PBEsol on HSE06 geometries predicts that the point defect Sb_Al in corundum (aluminium oxide) (charge +1, spin 1/2, about C3 symmetry, nucleus: Al with 6 O at 1.84 to 1.98 Å, 3.25 Å from the atom with the most spin, mean of 3 alike) (remark: this charge is never the stable one; the isotropic part lacks core polarization) has a ²⁷Al isotropic hyperfine coupling constant of -2.35 MHz and a ²⁷Al anisotropic hyperfine constant b (A∥ = a + 2b) of 0.48 MHz.

hybrid DFT (HSE06) gives the point defect Cl_N in 2H-aluminum nitride (charge -1, spin 1/2, about Cs symmetry, nucleus: Al with 3 N at 1.89 to 1.99 Å and 1 Cl at 2.31 Å, with the most spin) (remark: the isotropic part lacks core polarization) a ²⁷Al isotropic hyperfine coupling constant of 69.6 MHz and a ²⁷Al anisotropic hyperfine constant b (A∥ = a + 2b) of 11.2 MHz.